Calculated properties

Ba2SbAsO6 (space group Cm) was studied in GGA-PBEsol, where its strong-absorption edge at α = 10 × 10⁴ cm⁻¹ equals 1.466 eV, its reflectance at 589 nm equals 17.59 %, its n(589 nm) equals 2.380, its k (589 nm) equals 0.358, its n(193 nm) equals 2.437 and its k (193 nm) equals 0.803.
Within HSE, MgLi2SiS4 (space group C2) is found to have a strong-absorption edge at α = 10 × 10⁴ cm⁻¹ of 5.195 eV, a reflectance at 589 nm of 13.29 %, a n(589 nm) of 2.147, a k (589 nm) of 0.000, a n(193 nm) of 3.233 and a k (193 nm) of 1.188.
Ba2Sc2O5 (space group Pbam) (under 4 GPa pressure) was studied in r²SCAN, where its strong-absorption edge at α = 10 × 10⁴ cm⁻¹ equals 4.825 eV, its reflectance at 589 nm equals 12.84 %, its n(589 nm) equals 2.117, its k (589 nm) equals 0.000, its n(193 nm) equals 2.502 and its k (193 nm) equals 1.164.
ordered Ba0.5Sr0.5Al2Se2Te2 (space group C222) was studied in evGW0@r2SCAN, where its strong-absorption edge at α = 10 × 10⁴ cm⁻¹ equals 4.457 eV, its reflectance at 589 nm equals 16.29 %, its n(589 nm) equals 2.353, its k (589 nm) equals 0.000, its n(193 nm) equals 2.815 and its k (193 nm) equals 2.011.
Within DD-RSH-CAM, Sr2HfPtO6 (space group Fm-3m) (under 10 GPa pressure) is found to have a strong-absorption edge at α = 10 × 10⁴ cm⁻¹ of 6.536 eV, a reflectance at 589 nm of 11.51 %, a n(589 nm) of 2.027, a k (589 nm) of 0.000, a n(193 nm) of 2.501 and a k (193 nm) of 0.115.
Within N12-SX, Cd4Hf3SnO12 (space group P-1) (+3% uniaxial strain along [001]) is found to have a strong-absorption edge at α = 10 × 10⁴ cm⁻¹ of 4.946 eV, a reflectance at 589 nm of 11.84 %, a n(589 nm) of 2.049, a k (589 nm) of 0.000, a n(193 nm) of 2.504 and a k (193 nm) of 0.459.
Within rev-vdW-DF2, BNH5F (space group Cmc2_1) is found to have a strong-absorption edge at α = 10 × 10⁴ cm⁻¹ of 7.040 eV, a reflectance at 589 nm of 4.561 %, a n(589 nm) of 1.543, a k (589 nm) of 0.000, a n(193 nm) of 1.790 and a k (193 nm) of 0.111.
Within TASK, ordered In0.25Al0.75Sb0.625As0.375 (space group P3m1) (-1% isotropic strain within the (0001) plane) is found to have a strong-absorption edge at α = 10 × 10⁴ cm⁻¹ of 3.081 eV, a reflectance at 589 nm of 27.34 %, a n(589 nm) of 3.190, a k (589 nm) of 0.073, a n(193 nm) of 1.420 and a k (193 nm) of 2.660.
Within B3PW91, ordered In0.5Ga0.25Al0.25N (space group Amm2) is found to have a strong-absorption edge at α = 10 × 10⁴ cm⁻¹ of 3.260 eV, a reflectance at 589 nm of 18.03 %, a n(589 nm) of 2.476, a k (589 nm) of 0.003, a n(193 nm) of 2.614 and a k (193 nm) of 0.740.
BiTaO4 (space group Pnna) was studied in HSE, where its strong-absorption edge at α = 10 × 10⁴ cm⁻¹ equals 5.064 eV, its reflectance at 589 nm equals 16.69 %, its n(589 nm) equals 2.381, its k (589 nm) equals 0.000, its n(193 nm) equals 2.913 and its k (193 nm) equals 2.009.
zinc-blende MgTe (-1.5% uniaxial strain parallel to [111]) was studied in HSE, where its strong-absorption edge at α = 10 × 10⁴ cm⁻¹ equals 4.284 eV, its reflectance at 589 nm equals 16.36 %, its n(589 nm) equals 2.359, its k (589 nm) equals 0.000, its n(193 nm) equals 2.037 and its k (193 nm) equals 1.660.
Within Hartree-Fock, BiAlO3 (space group R3m) is found to have a strong-absorption edge at α = 10 × 10⁴ cm⁻¹ of 11.23 eV, a reflectance at 589 nm of 8.294 %, a n(589 nm) of 1.809, a k (589 nm) of 0.000, a n(193 nm) of 1.918 and a k (193 nm) of 0.000.